Calculated properties

With PET-OMAD-S (machine-learned potential), we obtain for tetragonal Nb2CN(110) surface (space group P4/mmm) (t_film = 8.8 Å) a surface energy of 1.19 J m⁻².

With DFT (r2SCAN), we obtain for orthorhombic Ni4GeSi(010) surface (space group Pmn21) (t_film = 15.0 Å) (remark: doubtful: it includes the strain energy of another functional's geometry) a surface energy of 2.04 J m⁻².

Calculations on the (11-20) surface of LiScTe2 (space group R3m) (4.6 Å film) with DFT-PBEsol yield a surface energy of 0.11 J m⁻².

Calculations on the (10-10) surface of TiSiC2 (space group P63mc) (5.6 Å film) with PET-OMAD-S (machine-learned potential) yield a surface energy of 1.87 J m⁻².

With DFT (LDA), we obtain for orthorhombic IrPtSi2(010) surface (space group Pmc21) (t_film = 12.2 Å) (remark: doubtful: it includes the strain energy of another functional's geometry) a surface energy of 2.66 J m⁻².

With DFT-PBE, we obtain for M-YNbO4(010) surface (t_film = 5.5 Å) (remark: doubtful: it includes the strain energy of another functional's geometry) a surface energy of 1.05 J m⁻².

Calculations on trigonal TaSiC2(11-20) surface (space group P3m1) (t_film = 9.6 Å) with MACE-MPA-0 (machine-learned potential) yield a surface energy of 1.64 J m⁻².

With DFT-PBEsol, we obtain for tetragonal LaSbTe(100) surface (space group P4/nmm) (t_film = 8.7 Å) a surface energy of 0.80 J m⁻².

Calculations on orthorhombic TiWSi4(010) surface (space group Amm2) (t_film = 5.0 Å) with PET-OMAD-S (machine-learned potential) yield a surface energy of 2.15 J m⁻².

With DFT (r2SCAN), we obtain for tetragonal CoNiAl2(110) surface (space group P4/mmm) (t_film = 5.9 Å) a surface energy of 2.06 J m⁻².

Calculations on delta-WN(11-20) surface (space group P-6m2) (t_film = 5.7 Å) with DFT-PBEsol yield a surface energy of 2.02 J m⁻².

With DFT-PBEsol, we obtain for orthorhombic CaAg(001) surface (space group Cmcm) (t_film = 13.7 Å) a surface energy of 0.77 J m⁻².

Calculations on GaN(10-10) surface (t_film = 5.6 Å) with PBE+D4 (remark: doubtful: it includes the strain energy of another functional's geometry) yield a surface energy of 1.86 J m⁻².

Calculations on TiN(001) surface (t_film = 10.5 Å) with WC (remark: doubtful: it includes the strain energy of another functional's geometry) yield a surface energy of 1.46 J m⁻².

With r2SCAN+rVV10, we obtain for the (100) surface of tetragonal WO3 (space group P4/ncc) (7.9 Å film) a surface energy of 1.12 J m⁻².

Calculations on rhombohedral ScAlN2(11-20) surface (space group R-3m) (t_film = 9.1 Å) with BLYP (remark: doubtful: it includes the strain energy of another functional's geometry) yield a surface energy of 2.32 J m⁻².